First-principles data

1. HfO2(101) [P42/nmc] on BiPO4(10-10) [P3121]: r2SCAN+rVV10 with HSE06 band edges valence-band edge of the film above that of the substrate -0.29 eV, conduction-band edge of the film above that of the substrate 1.11 eV
2. monoclinic ZrO2 (space group P21/c, No. 14), nitrogen dopant on an oxygen site next to a strontium dopant on a zirconium site (NO–SrZr): HSE (remark: N_O–Sr_Zr(0) is lower with its parts further apart) transition level (+2/0) above Ev 2.03 eV, transition level (+2/0) below Ec 3.25 eV, acceptor level (0/-1) above Ev 2.32 eV, acceptor level (0/-1) below Ec 2.96 eV
3. ScAg2YO4 (space group P-3m1, No. 164), n-type carriers: HSE06 + SOC Seebeck coefficient S at T = 600 K and doping concentration 1e+21 cm⁻³ -63 μV/K
4. TiMgLa2O6 (space group P21/c, No. 14), geometry: r2SCAN: G0W0 from PBE calculated energy band gap 5.2 eV
5. IrCaAs (space group P213, No. 198): r²SCAN Ir quadrupolar coupling constant CQ (absolute value) 437 MHz, highest ν_NQR(Ir) 218 MHz
6. La10Si8O3(10-10) [P6/mmm]/SiO2(100) [I-42d] interface: r2SCAN+rVV10 (remark: this method failed a lab check: work of separation) separation work 1.28 J/m^2
7. Nb2Bi2SrO9 (space group Cmc21, No. 36), bismuth-on-niobium antisite defect (BiNb), defect formation energy minimized over growth conditions: r2SCAN with HSE06 band edges E_f(q = 0, EF = E_VBM) 1.06 eV, E_f(q = -1, EF = E_VBM) 3.48 eV, E_f(q = -2, EF = E_VBM) 5.43 eV
8. Cs2RbZnF6 (space group Fm-3m): r²SCAN TC 64 K, mean-field ordering temperature 86 K, TCW 86 K, bandwidth of spin-wave excitations 92 meV, spin wave stiffness D 589 meV Å², exchange stiffness 1.2 pJ/m